FeOTe (Pmma) by r²SCAN+rVV10 -> plasma frequency 4.53 eV, rms Fermi velocity 4.62 ×10⁵ m/s, resistivity times mean free path 15.1 ×10⁻¹⁶ Ω m², lowest plasma frequency 0.76 eV, highest plasma frequency 6.35 eV, resistivity times mean free path along best axis 7.11 ×10⁻¹⁶ Ω m²
ordered ScSe0.25S0.75 (P63/mmc) by r²SCAN -> plasma frequency 2.94 eV, rms Fermi velocity 3.87 ×10⁵ m/s, resistivity times mean free path 23.9 ×10⁻¹⁶ Ω m², lowest plasma frequency 2.18 eV, highest plasma frequency 3.26 eV, resistivity times mean free path along best axis 20.6 ×10⁻¹⁶ Ω m²
CaAu3Sn2 (C2/m) by r²SCAN -> plasma frequency 4.41 eV, rms Fermi velocity 7.34 ×10⁵ m/s, resistivity times mean free path 19.7 ×10⁻¹⁶ Ω m², lowest plasma frequency 3.60 eV, highest plasma frequency 4.88 eV, resistivity times mean free path along best axis 16.5 ×10⁻¹⁶ Ω m²
Ca6Rh2Ag (Immm) by r²SCAN -> plasma frequency 2.44 eV, rms Fermi velocity 3.59 ×10⁵ m/s, resistivity times mean free path 31.6 ×10⁻¹⁶ Ω m², lowest plasma frequency 2.25 eV, highest plasma frequency 2.61 eV, resistivity times mean free path along best axis 28.2 ×10⁻¹⁶ Ω m²
KZn13 (Fm-3c) by r²SCAN -> plasma frequency 3.62 eV, rms Fermi velocity 8.18 ×10⁵ m/s, resistivity times mean free path 31.3 ×10⁻¹⁶ Ω m²
D023 Al3Hf by r²SCAN -> plasma frequency 4.66 eV, rms Fermi velocity 7.30 ×10⁵ m/s, resistivity times mean free path 17.8 ×10⁻¹⁶ Ω m², lowest plasma frequency 3.67 eV, highest plasma frequency 5.08 eV, resistivity times mean free path along best axis 15.0 ×10⁻¹⁶ Ω m²
NNiPSr (P4/nmm) by r²SCAN -> plasma frequency 3.65 eV, rms Fermi velocity 4.42 ×10⁵ m/s, resistivity times mean free path 16.6 ×10⁻¹⁶ Ω m², lowest plasma frequency 1.75 eV, highest plasma frequency 4.29 eV, resistivity times mean free path along best axis 12.0 ×10⁻¹⁶ Ω m²
VRuIr2 (Ama2) by r²SCAN -> plasma frequency 4.19 eV, rms Fermi velocity 3.36 ×10⁵ m/s, resistivity times mean free path 11.0 ×10⁻¹⁶ Ω m², lowest plasma frequency 4.00 eV, highest plasma frequency 4.46 eV, resistivity times mean free path along best axis 10.3 ×10⁻¹⁶ Ω m²
RhSb2Sr3 (Pnma) by r²SCAN+rVV10 -> plasma frequency 1.65 eV, rms Fermi velocity 2.78 ×10⁵ m/s, resistivity times mean free path 54.6 ×10⁻¹⁶ Ω m², lowest plasma frequency 0.40 eV, highest plasma frequency 2.74 eV, resistivity times mean free path along best axis 20.7 ×10⁻¹⁶ Ω m²
Al3C3Ti (P63/mmc) by r²SCAN -> plasma frequency 3.75 eV, rms Fermi velocity 5.40 ×10⁵ m/s, resistivity times mean free path 19.3 ×10⁻¹⁶ Ω m², lowest plasma frequency 0.69 eV, highest plasma frequency 4.57 eV, resistivity times mean free path along best axis 13.0 ×10⁻¹⁶ Ω m²
Cu2GaPt (P21/m) by r²SCAN -> plasma frequency 5.30 eV, rms Fermi velocity 7.43 ×10⁵ m/s, resistivity times mean free path 14.1 ×10⁻¹⁶ Ω m², lowest plasma frequency 4.33 eV, highest plasma frequency 5.88 eV, resistivity times mean free path along best axis 12.3 ×10⁻¹⁶ Ω m²
C2CoFeLa (I-4m2) by r²SCAN -> plasma frequency 3.82 eV, rms Fermi velocity 4.24 ×10⁵ m/s, resistivity times mean free path 15.1 ×10⁻¹⁶ Ω m², lowest plasma frequency 3.69 eV, highest plasma frequency 4.06 eV, resistivity times mean free path along best axis 12.1 ×10⁻¹⁶ Ω m²
Ba2PaPbS6 (P21/c) by r²SCAN+rVV10 -> plasma frequency 1.30 eV, rms Fermi velocity 2.12 ×10⁵ m/s, resistivity times mean free path 62.9 ×10⁻¹⁶ Ω m², lowest plasma frequency 1.23 eV, highest plasma frequency 1.42 eV, resistivity times mean free path along best axis 58.1 ×10⁻¹⁶ Ω m²
Ga3LaZn (I4mm) by r²SCAN -> plasma frequency 4.10 eV, rms Fermi velocity 7.41 ×10⁵ m/s, resistivity times mean free path 23.9 ×10⁻¹⁶ Ω m², lowest plasma frequency 2.85 eV, highest plasma frequency 4.60 eV, resistivity times mean free path along best axis 20.1 ×10⁻¹⁶ Ω m²
MoSiV (P-62m) by r²SCAN -> plasma frequency 2.20 eV, rms Fermi velocity 3.04 ×10⁵ m/s, resistivity times mean free path 32.3 ×10⁻¹⁶ Ω m², lowest plasma frequency 1.96 eV, highest plasma frequency 2.60 eV, resistivity times mean free path along best axis 22.7 ×10⁻¹⁶ Ω m²
AuC2CoV4 (P-6m2) by r²SCAN -> plasma frequency 2.60 eV, rms Fermi velocity 2.04 ×10⁵ m/s, resistivity times mean free path 17.3 ×10⁻¹⁶ Ω m², lowest plasma frequency 2.59 eV, highest plasma frequency 2.61 eV, resistivity times mean free path along best axis 15.9 ×10⁻¹⁶ Ω m²
ordered Sc5Sb1.5As1.5 (P-62m) by r²SCAN -> plasma frequency 2.28 eV, rms Fermi velocity 2.68 ×10⁵ m/s, resistivity times mean free path 27.9 ×10⁻¹⁶ Ω m², lowest plasma frequency 1.90 eV, highest plasma frequency 2.90 eV, resistivity times mean free path along best axis 18.0 ×10⁻¹⁶ Ω m²
VFe6Al5 (C2/m) by r²SCAN -> plasma frequency 1.81 eV, rms Fermi velocity 1.98 ×10⁵ m/s, resistivity times mean free path 32.4 ×10⁻¹⁶ Ω m², lowest plasma frequency 1.25 eV, highest plasma frequency 2.52 eV, resistivity times mean free path along best axis 18.6 ×10⁻¹⁶ Ω m²
TiV3 (Fm-3m) by r²SCAN -> plasma frequency 4.69 eV, rms Fermi velocity 3.20 ×10⁵ m/s, resistivity times mean free path 7.85 ×10⁻¹⁶ Ω m², spin polarisation of current 17 %
FeMoPt4 (C2/m) by r²SCAN -> plasma frequency 3.18 eV, rms Fermi velocity 3.29 ×10⁵ m/s, resistivity times mean free path 19.0 ×10⁻¹⁶ Ω m², lowest plasma frequency 2.12 eV, highest plasma frequency 4.29 eV, resistivity times mean free path along best axis 12.2 ×10⁻¹⁶ Ω m²
Cu2Ni4Zn3 (C2/m) by r²SCAN -> plasma frequency 5.01 eV, rms Fermi velocity 4.11 ×10⁵ m/s, resistivity times mean free path 9.19 ×10⁻¹⁶ Ω m², lowest plasma frequency 4.71 eV, highest plasma frequency 5.53 eV, resistivity times mean free path along best axis 8.47 ×10⁻¹⁶ Ω m²
H9Ni2Zr4 (P-1) by r²SCAN -> plasma frequency 2.09 eV, rms Fermi velocity 2.22 ×10⁵ m/s, resistivity times mean free path 27.0 ×10⁻¹⁶ Ω m², lowest plasma frequency 1.91 eV, highest plasma frequency 2.29 eV, resistivity times mean free path along best axis 24.4 ×10⁻¹⁶ Ω m²
CuFeZr2 (Fm-3m) by r²SCAN -> plasma frequency 4.43 eV, rms Fermi velocity 4.15 ×10⁵ m/s, resistivity times mean free path 11.3 ×10⁻¹⁶ Ω m², spin polarisation of current 31 %
InNi2Sn4Y4 (C2/m) by r²SCAN -> plasma frequency 2.47 eV, rms Fermi velocity 3.67 ×10⁵ m/s, resistivity times mean free path 31.7 ×10⁻¹⁶ Ω m², lowest plasma frequency 1.95 eV, highest plasma frequency 2.77 eV, resistivity times mean free path along best axis 27.4 ×10⁻¹⁶ Ω m²